First-principles data

crystal, symmetry, case, method, maximum host-atom displacement [Å]
SrPtPoO₆, No. 149, "neutral polonium self-interstitial, 27 atoms/cell", r2SCAN, 0.652
CsPdO₆I, No. 149, "neutral krypton interstitial, 27 atoms/cell", r2SCAN, 0.372
Ta₂ReS₅Se, No. 8, "neutral sulfur self-interstitial, 36 atoms/cell", r2SCAN+D3(BJ), 1.059
Ge₄Si₁₁C, No. 6, "neutral silicon monovacancy (site 8 of 11), 32 atoms/cell", r2SCAN, 0.408